ordered BaScAs$_{0.5}$P$_{0.5}$ (Imma, #74) was studied in MS-B86bl, where its N(E) within ~0.4 eV of E$_F$ equals 0.912 states/eV per atom.
Within rMS-RPBEl, Nb$_3$V$_3$Ir$_2$ (R32, #155) is found to have a N(E) within ~0.4 eV of E$_F$ of 0.796 states/eV per atom and an energy of mixing ΔE$_{mix}$ (reference states: Nb$_3$Ir and V$_3$Ir, both in space group Pm-3n) of 41.03 meV/atom.
Within HSEsol, ZrScSb (P4/nmm, #129) is found to have a N(E) within ~0.4 eV of E$_F$ of 0.652 states/eV per atom and an energy of mixing ΔE$_{mix}$ (reference states: Sc$_2$Sb and Zr$_2$Sb, both in space group P4/nmm) of 63.96 meV/atom.
AuAgIn$_3$Sn (Pmm2, #25) was studied in HISS, where its N(E) within ~0.4 eV of E$_F$ equals 0.319 states/eV per atom.
Ca$_2$ReNi$_2$ (C2/m, #12) was studied in HSE06, where its N(E) within ~0.4 eV of E$_F$ equals 0.588 states/eV per atom.
Ru$_2$CuAl$_3$ (P4/mmm, #123) was studied in LAK, where its N(E) within ~0.4 eV of E$_F$ equals 0.332 states/eV per atom.
Within r2SCAN, FeTaTeSe$_2$ (Pm, #6) (remark: not the ground state) is found to have a N(E) within ~0.4 eV of E$_F$ of 0.344 states/eV per atom, an electron spin polarization in an energy window around E$_F$ of -52.99 % and a maximum spin magnetic moment on a single atom of 2.990 μB.
Within LDA, Ta$_2$NbW$_3$ (P4/mmm, #123) is found to have a N(E) within ~0.4 eV of E$_F$ of 0.735 states/eV per atom.
V3Ni (Pm-3n) was studied in HSE06, where its N(E) within ~0.4 eV of E$_F$ equals 0.830 states/eV per atom.
Ir$_3$PtSn$_8$ (Pm-3m, #221) was studied in r²SCAN+SOC (remark: doubtful), where its N(E) within ~0.4 eV of E$_F$ equals 0.356 states/eV per atom.
Within HSE06, YAg$_3$P (P4mm, #99) is found to have a N(E) within ~0.4 eV of E$_F$ of 0.311 states/eV per atom and a highest Gamma-point phonon wavenumber of the calculated cell of 276.8 cm⁻¹.
Hf2SnSe4Te2 (C2/m) was studied in LDA, where its N(E) within ~0.4 eV of E$_F$ equals 0.368 states/eV per atom.